With HSE06 hybrid DFT, we obtain for rhenium at the gallium position in monoclinic ZnGaInO₄ [P2/m] (Ga and Zn ordered in rows, charge +2, spin 1, about Cs symmetry, nucleus: In with 6 O at 2.13 to 2.25 Å, 3.69 Å from the atom with the most spin, mean of 2 alike) (remark: the isotropic part lacks core polarization) a ¹¹⁵In HFC tensor principal value closest to zero of 26.7 MHz, an intermediate-magnitude principal value of the ¹¹⁵In hyperfine tensor of 27.0 MHz and a largest-magnitude principal value of the ¹¹⁵In hyperfine tensor of 33.0 MHz.

With HSE06 hybrid DFT, we obtain for cobalt at the indium position in bixbyite In₂O₃ (charge -1, spin 3/2, on the In site with 6 O at a mean 2.19 Å, about C2 symmetry, nucleus: In with 6 O at 2.11 to 2.25 Å, 3.83 Å from the atom with the most spin, mean of 2 alike) (remark: rough, as it's sensitive to the k-mesh; the isotropic part lacks core polarization) a ¹¹⁵In HFC tensor principal value closest to zero of 7.15 MHz, an intermediate-magnitude principal value of the ¹¹⁵In hyperfine tensor of 7.56 MHz and a largest-magnitude principal value of the ¹¹⁵In hyperfine tensor of 8.85 MHz.

Calculations on iron at the indium position in zinc-blende InP (charge -1, spin 2, about D2d symmetry, nucleus: In with 4 P at 2.54 to 2.57 Å, 4.13 Å from the atom with the most spin, mean of 8 alike) with HSE06 hybrid DFT (remark: the isotropic part lacks core polarization) yield a ¹¹⁵In HFC tensor principal value closest to zero of 10.4 MHz, an intermediate-magnitude principal value of the ¹¹⁵In hyperfine tensor of 10.6 MHz and a largest-magnitude principal value of the ¹¹⁵In hyperfine tensor of 12.3 MHz.